DFT results

Calculations on PdAuBi6 (#148) with DFT-HSE06 yield a density of states within about 0.2 eV of the Fermi level of 0.463 states/eV per atom.
Calculations on MgHfZrPd (#99) with DFT-HSE06 yield a density of states within about 0.2 eV of the Fermi level of 0.441 states/eV per atom and a mean Fermi velocity of 5.838 10⁵ m/s.
With DFT-HSE06, we obtain for a (100) film of Au2Ag12In5 (about 13 Å thick (on the ordered crystal's own axes), with Al for the outermost In) a density of states within about 0.2 eV of the Fermi level of 0.291 states/eV per atom.
With DFT-HSE06, we obtain for BaPdGe (001) (#198) (film 10.1 angstroms in thickness) a density of states within about 0.2 eV of the Fermi level of 0.537 states/eV per atom.